Calculated properties

| crystal | space group | theory | result |
|---|---|---|---|
| chalcopyrite As2SiZn | I-42d | DFT-HSE06 | valence band complexity factor N_v*K* from HSE06 0.9; smallest principal hole effective mass (HSE06) 0.29 m₀; maximum effective mass of holes over all directions with the HSE06 hybrid functional 0.43 m₀; minimum vertical separation between the two highest valence bands near the VBM (HSE06) 0.05 eV; assured valence-band Fermi surface complexity factor N_v*K* from HSE06 0.9; assured HSE06 hole DOS effective mass 0.34 m₀ |
| V3O (vanadium oxide) | P2_1/m | DFT-r2SCAN | average volume per atom 11.3 A^3/atom |